First-principles data

At the r2SCAN+rVV10 level, the reaction SiH4(g) → SiH3* + H* (dissociative adsorption; SiH3 goes to the N atom and H to the Ga atom) at two top atoms that face each other across a trough (bare Ga and bare N) on clean GaN(10-10) surface (1.32 nm² slab cell) shows a d_Si-N (new bond, final state) of 1.74 Å and a d_H-Ga (new bond, final state) of 1.59 Å.